First-principles data

bare (0001) surface of α-Al2O3, surface Al atom (bonded to 3 O, and to Cl of the adsorbate; 0.4 Å above the adsorbate-free surface's top heavy atom; one of 3 alike) beside intact adsorbed ZrCl4, coverage 0.73 per nm² by HSE06 ΔSCF on r2SCAN+rVV10 geometries (remark: its lab check passed, but had no case like this; its calibration, in a metal, may not carry over) => core-level Al 2p3/2 binding energy (from the vacuum level of the adsorbate-free surface, calibrated to one measured line) 79.04 eV
pristine RuAl (110) facet, surface Al atom (bonded to 6 Ru and 3 Al, and to C and Ru of the adsorbate; level with the adsorbate-free surface's top heavy atom) beside intact adsorbed tricarbonyl(2,3-dimethylbutadiene)ruthenium, coverage 1.00 per nm² by RPBE ΔSCF on r2SCAN+rVV10 geometries (remark: its lab check passed, but had no case like this; its calibration, in a metal, may not carry over; at best metastable, as a reacted form is lower) => core-level Al 2p3/2 binding energy (from the Fermi level, calibrated to one measured line) 72.15 eV